First-principles data

With MS-PBEl, we obtain for orthorhombic CoGe6Ir3Rh2Sr3 (F222) (remark: doubtful: it includes the strain energy of another functional's geometry) a SrRhIrGe2–SrCoIrGe2 mixing energy (I-4m2 endmembers as reference) of -1.759 meV per atom.